Calculations on the dissociation of gaseous VOBr⁺ into VBr and O⁺ with ωB97M-V//ωB97X-D3(BJ) (remark: not checked against measurements) yield a ΔE of dissociation at 0 K of 11.24 eV.

Calculations on a C atom (in CHO; bonded to H and O, and to Ir of the surface) of reacted HCHO (split into CHO (on Ir) and H (on Ir)) on clean (111) surface of iridium (coverage 0.98 per nm²) with RPBE ΔSCF on r2SCAN+rVV10 geometries (remark: not checked against measurements; other products may be lower) yield a vacuum-referenced C 1s BE shift (adsorbate-free substrate's work function added) from the gas-phase HCHO value for C with bonds to 2 H and O of -4.00 eV.

With PBE0-D3(BJ)//ωB97X-D3(BJ), we obtain for the gas-phase dissociative electron attachment e⁻ + SiF3(dmp) → SiF3⁻ + dmp (dmp: 3-dimethylaminopropyl) (remark: not checked against measurements) an E$_{th}$ (thermochemical, 0 K) of 1.93 eV.

With rev-vdW-DF2, we obtain for Al(CH$_{3}$CH(CH$_{2}$)CH$_{3}$)F* → AlF* + CH$_{3}$CH(CH$_{2}$)CH$_{3}$* on the Al/Ir-terminated IrAl(110) surface (remark: this method puts whole depositions too far uphill) a surface reaction energy ΔE, each adsorbate in its own cell of -0.06 eV.

With r2SCAN+rVV10, we obtain for the reaction Si-O + H2 → Si-H + H-O of one molecule with one Si-O bond in porous OSG (SiCOH) with CH3/Si = 2/3 (Si$_{27}$C$_{18}$O$_{45}$H$_{54}$ cell) (at one 1.63 Å bond picked as typical, with the attacked Si bonded to 3 O and 1 C, and the leaving O to 2 Si at an angle of 133° to the bond) (remark: not checked against measurements; the glass is a bond-switching model) an energy of the pre-reaction complex relative to the gas-phase molecule and the bare glass of -0.07 eV.

Calculations on the oxygen recoil atom in hafnium oxide (monoclinic baddeleyite structure, axes a < b < c, β = 99°, bonded to 4 Hf, 192-atom cell at 0 K, kicked about 3° off [-100], 43° from pointing at a bonded neighbour, on a line that passes 1.2 Å from the O atom 2.2 Å ahead, one trajectory after a recoil of 20.6 eV) with r2SCAN molecular dynamics (remark: may be off, as a trajectory didn't conserve energy well) yield a recoil atom kinetic energy after 313.05 fs of 0.05 eV and a recoil atom kinetic energy after 470.55 fs of 0.05 eV.

With r2SCAN+rVV10, we obtain for the surface obtained from bare amorphous InGaZnO$_{4}$ by removing 3.4 O per nm² and filling the vacated sites with S (1.16 nm² cell) (remark: one patch of a glass that a learned potential made) a highest occupied energy level in the top half of the slab with respect to vacuum of -6.62 eV and a conduction band minimum of the slab's upper half relative to vacuum of -5.37 eV.

With r2SCAN molecular dynamics, we obtain for one impact of a neutral 5 eV H atom on bare Mo(110) slab (incident along the normal, aimed at a point 0.1 Å from the highest Mo atom, on a line that passes 0.10 Å from Mo at the top and 1.47 Å from Mo 2.1 Å below the top, slab at 0 K, depths below the host's highest atom, negative above it) (remark: one trajectory, not a mean; leaves out the loss to the electrons, which may be larger) a distance of the incident particle from the nearest target atom 10.5 fs into the simulation of 2.53 Å.

Calculations on dissociative ionization of gaseous Rh(SiH$_{3}$)(CO)$_{4}$ to Rh(SiH$_{3}$)(CO)$_{3}$⁺ + CO + 2e⁻ by electron impact with ωB97M-V//ωB97X-D3(BJ) (remark: not checked against measurements; far from the other functionals) yield an E$_{th}$ (thermochemical, 0 K) of 8.73 eV.

Calculations on the Ti$_{\mathrm{i}}$ defect in beta-silicon nitride (charge 0, spin 1, about Ci symmetry, nucleus: Si with 4 N at 1.73 to 1.74 Å, 3.47 Å from the atom with the most spin, mean of 2 alike, the lower in isotropic coupling's size of 2 such) with HSE06 (remark: this charge is never the stable one; the isotropic part lacks core polarization) yield a ²⁹Si isotropic hyperfine coupling constant of -2.28 MHz and a ²⁹Si anisotropic hyperfine parameter b (with A∥ = a + 2b) of 0.54 MHz.

Calculations on MoO2Cl2 adsorbed on a full inhibitor layer of (3-aminopropyl)triethoxysilane (bound by APTES + H* → SiC7H18NO2* + C2H6O; 1.4 per nm²), less one molecule per cell, on a-SiO$_{2}$ (4.1 OH/nm²) (1.45 nm² cell, gas at 10 Pa) with transition-state theory on optB88-vdW//r2SCAN+rVV10 (remark: not checked against measurements; one patch of a glass that a learned potential made; the slab has a lower form; with estimated vibrations) yield a log10(equilibrium coverage) of the molecularly adsorbed species at 400 °C, as a fraction of sites and with reactions neglected of -5.1.

Calculations on gaseous MoBr4⁻ (quartet, anion of: molybdenum tetrabromide) with PBE0-D3(BJ)//ωB97X-D3(BJ) (remark: the doublet is spin-contaminated, so the true gap may differ much) yield an electronic spin-state splitting E$_{doublet}$ − E$_{quartet}$ of 0.47 eV.

With rev-vdW-DF2, we obtain for Ta4 on S-deficient monolayer MoS$_{2}$ (freestanding, one S vacancy per 16 top S sites) (unreacted with the surface) (remark: the same calculation in r2SCAN+rVV10 missed its lab check; rests on an intact structure that is metastable against reacting with the surface; the flat form isn't level) an energy of the heaped or upright form less the flat-lying form of 0.57 eV.

Calculations on the gas-phase dissociative electron attachment e⁻ + InMe2(SiH3) → InMe2⁻ + SiH3 with r2SCAN-D4//ωB97X-D3(BJ) (remark: not checked against measurements) yield an E$_{th}$ (thermochemical, 0 K) of 1.29 eV.

With HSE06-D3(BJ)//r2SCAN+rVV10 with a ωB97M-V cluster correction, we obtain for the reaction Si-H* + AlCl3 → Si-AlCl2* + HCl (ligand exchange on a hydrogen-ended surface) on hydrogen-terminated Si(111) surface with one H atom bonded to each topmost Si (1.15 nm² cell) (remark: not checked against measurements) an adsorption energy prior to reaction (negative values indicate binding) of -0.72 eV, an overall reaction energy ΔE (isolated reactants → isolated products) of 0.90 eV, an energy of the adsorbed products relative to the separated reactants, prior to desorption of 0.43 eV and a desorption energy of the gas-phase product of 0.48 eV.

Calculations on the reaction AlH(CH3)2Cl* + Ti(CH3)Cl2* → Al(CH3)2Cl* + TiH(CH3)Cl2* on Al-terminated Al3Ti(110) with optB88-vdW//rev-vdW-DF2 (remark: the same calculation in rev-vdW-DF2 missed its lab check; the program warned about an electronic state; only an estimate, as no saddle converged) yield a ΔE‡ from the separately adsorbed reactants of 0.95 eV.